DFT results

4H-SiC in P63mc, B on C's site next to interstitial F, 4H polytype, charge +1, spin 1/2, on the quasi-cubic site of C, about Cs symmetry, nucleus: C with 4 Si at 1.87 to 1.92 Å, 3.15 Å from the atom with the most spin, mean of 2 alike by HSE -> ¹³C hyperfine tensor eigenvalue with the smallest absolute value -0.61 MHz, principal ¹³C hyperfine coupling constant of intermediate magnitude -0.83 MHz, largest-magnitude principal value of the ¹³C hyperfine tensor 10.4 MHz, core-polarization correction to the ¹³C Fermi-contact hyperfine coupling -3.76 MHz